Q: What does r²SCAN with HSE06 band edges give for F at the Se position ($\mathrm{F_{Se}}$) in tetragonal ZnBeSe$_{2}$ in I$\bar{4}$2d, #122?
A: The zero phonon line (electron capture at charge 0) is 1.96 eV, the relaxation energy (electron capture at charge 0) is 1.17 eV, the mean phonon energy (electron capture at charge 0) is 20 meV, the lower bound on the Huang Rhys factor (electron capture at charge 0) is 58.2, the classical barrier to nonradiative capture (electron capture at charge 0) is 0.13 eV and the emission peak if radiative (electron capture at charge 0) is 0.78 eV.